DFT results

iridium monosilicide (Pnma, #62), point defect Sn_i | optB86b-vdW on r2SCAN geometries (remark: not checked against measurements; it pushes an atom of Si off its site) | Sn defect formation energy (reference: elemental bulk Sn): 2.76 eV
Nb adatom on free-standing 1L 1H-WSe2 with one top-face Se atom exchanged for O | r2SCAN+rVV10 (remark: this method missed its lab check; the highest hop lies on one face, not in the crossing) | transition-state energy for penetration relative to the free atom: -1.13 eV | energy of the penetration transition state referenced to bulk Nb: 5.64 eV | energy at the through-sheet saddle point with respect to an adatom on the defect-free sheet: 0.57 eV